First-principles data

With DD-PBE0 on HSE06 geometries, we obtain for the point defect Ir_i in α-quartz SiO2 (charge +1, spin 1, about C2 symmetry, nucleus: Ir with 2 O at 2.08 Å, part of the defect and with the most spin) a N↑ − N↓ in the atom's Voronoi cell of 1.725 electrons.
With DD-PBE0 on HSE06 geometries, we obtain for Ga_Si-Sn_Si in Si (charge 0, spin 1/2, about C3v symmetry, nucleus: Sn with 3 Si at 2.53 Å and 1 Ga at 2.66 Å, part of the defect and with the most spin) (remark: probably depends on the cell's size) a N↑ − N↓ in the atom's Voronoi cell of 0.149 electrons.